triclinic Pd(AsF6)Cl in P1 / r2SCAN+rVV10 / absolute value of eQV_zz/h at the chlorine nucleus: 52.6 MHz / highest ν_NQR(Cl): 28.7 MHz
monoclinic Li2VOF4 in Cc / r2SCAN+U / absolute value of eQV_zz/h at the oxygen nucleus: 0.814 MHz / highest ν_NQR(O): 0.216 MHz
trigonal GdMnSbO6 in P312 / r2SCAN+U / absolute value of eQV_zz/h at the manganese nucleus: 2.80 MHz / highest ν_NQR(Mn): 0.838 MHz / zz component of the Sb electric-field-gradient tensor in its principal axis system: 4.33 ×10²¹ V/m² / asymmetry parameter of the electric field gradient at Sb: 0.01 / absolute value of eQV_zz/h at the antimony nucleus: 56.9 MHz / highest ν_NQR(Sb): 17.1 MHz
rhombohedral Sc2NiRh3 in R-3m / DFT-r2SCAN / absolute value of eQV_zz/h at the nickel nucleus: 3.60 MHz / highest ν_NQR(Ni): 1.80 MHz / zz component of the Rh electric-field-gradient tensor in its principal axis system: -6.46 ×10²¹ V/m² / asymmetry parameter of the electric field gradient at Rh: 0.61
tetragonal CuInSiS4 in I-4 / DFT-r2SCAN / absolute value of eQV_zz/h at the sulfur nucleus: 19.0 MHz / highest ν_NQR(S): 10.1 MHz
rhombohedral Ba2Mg6AgAl in R-3m / DFT-r2SCAN / absolute value of eQV_zz/h at the aluminum nucleus: 0.894 MHz / highest ν_NQR(Al): 0.268 MHz
Y2Rh3Ge in P63/mmc / DFT-r2SCAN / absolute value of eQV_zz/h at the germanium nucleus: 22.1 MHz / highest ν_NQR(Ge): 3.68 MHz
orthorhombic BeB2H6 in Ibam / r2SCAN+rVV10 / absolute value of eQV_zz/h at the boron nucleus: 0.691 MHz / highest ν_NQR(B): 0.399 MHz
tetragonal ordered Hf0.5Ti0.5Al in P4/mmm / DFT-r2SCAN / absolute value of eQV_zz/h at the titanium nucleus: 16.2 MHz / highest ν_NQR(Ti): 3.47 MHz / zz component of the Al electric-field-gradient tensor in its principal axis system: -2.46 ×10²¹ V/m² / asymmetry parameter of the electric field gradient at Al: 0.00 / absolute value of eQV_zz/h at the aluminum nucleus: 8.73 MHz / highest ν_NQR(Al): 2.62 MHz
Cs2La2PaSe6 in C2/m / r2SCAN+rVV10 / absolute value of eQV_zz/h at the lanthanum nucleus: 28.2 MHz / highest ν_NQR(La): 6.03 MHz
orthorhombic Cs2Ag2VTe4 in C222 / r2SCAN+rVV10 / absolute value of eQV_zz/h at the vanadium nucleus: 4.77 MHz / highest ν_NQR(V): 1.02 MHz / zz component of the Te electric-field-gradient tensor in its principal axis system: 7.51 ×10²¹ V/m² / asymmetry parameter of the electric field gradient at Te: 0.59
tetragonal LaPdBi2 in I4/mmm / r2SCAN+rVV10 / absolute value of eQV_zz/h at the palladium nucleus: 49.2 MHz / highest ν_NQR(Pd): 14.8 MHz